Computed values

crystal	space group	method	static birefringence Δn (IPA)	n(0) (IPA)	observed
Ca3SnH2	Cmcm	r²SCAN with independent particles and G0W0's gap, at long wavelengths	0.210	3.20	-
cubic CsSnCl3	Pm-3m	r²SCAN+rVV10 with independent particles and HSE06's gap, at long wavelengths	0.000	2.25	-
ZrSn	#216	r²SCAN+rVV10 with independent particles and G0W0's gap, at long wavelengths	0.000	4.42	-
SnNbCl7	Cm	r²SCAN+rVV10 with independent particles and HSE06's gap, at long wavelengths	0.071	2.12	-
SnF3	#225	r²SCAN with independent particles and HSE06's gap, at long wavelengths	0.000	1.54	-
pirquitasite (Ag2ZnSnS4)	#82	r²SCAN with independent particles and r²SCAN's gap, at long wavelengths	0.025	2.68	-
CdSiSe2S	#136	r²SCAN with independent particles and HSE06's gap, at long wavelengths	0.076	2.23	-
Rb6Zn2O5	#12	r²SCAN+rVV10 with independent particles and HSE06's gap, at long wavelengths	0.073	1.75	-
NaCaNbS4	#62	r²SCAN+rVV10 with independent particles and HSE06's gap, at long wavelengths	0.107	2.24	-
BaTi(AsO4)2	#12	r²SCAN with independent particles and HSE06's gap, at long wavelengths	0.044	1.83	-
Li4Ta2O5	#51	r²SCAN+rVV10 with independent particles and HSE06's gap, at long wavelengths	0.618	2.40	-
CuGaCl4	P-42c	r²SCAN+rVV10 with independent particles and HSE06's gap, at long wavelengths	0.022	1.81	-
SnS	#36	r²SCAN+rVV10 with independent particles and HSE06's gap, at long wavelengths	0.784	4.94	SnS (orthorhombic): refractive index = 3.6 (single crystal, infrared, extrapolated to zero wavelength, excluding lattice and free-carrier parts, infrared reflection)
PbCl2-type SnCl2	-	r²SCAN+rVV10 with independent particles and HSE06's gap, at long wavelengths	0.093	2.20	-
defect chalcopyrite CdAl2Se4	#82	r²SCAN with independent particles and HSE06's gap, at long wavelengths	0.019	2.36	-
Cd2(AsO4)F	#15	r²SCAN with independent particles and HSE06's gap, at long wavelengths	0.019	1.76	-
Sr3ScSbSe3	P4/mmm	r²SCAN+rVV10 with independent particles and HSE06's gap, at long wavelengths	0.854	3.15	-
HfSb2O6	#143	r²SCAN with independent particles and HSE06's gap, at long wavelengths	0.081	2.14	-
KAuBr2	#140	r²SCAN+rVV10 with independent particles and HSE06's gap, at long wavelengths	0.279	1.99	-
SiClF2	#2	r²SCAN+rVV10 with independent particles and HSE06's gap, at long wavelengths	0.108	1.64	-
LaOBr3	#36	r²SCAN+rVV10 with independent particles and HSE06's gap, at long wavelengths	0.548	2.04	-
ordered Mg0.5Cd0.5SnP2	#82	r²SCAN+rVV10 with independent particles and r²SCAN+rVV10's gap, at long wavelengths	0.020	3.11	-
Li2Sn2Te3	R-3m	r²SCAN+rVV10 with independent particles and HSE06's gap, at long wavelengths	0.265	4.00	-
Hg3Ge2O5	#5	r²SCAN with independent particles and HSE06's gap, at long wavelengths	0.829	2.41	-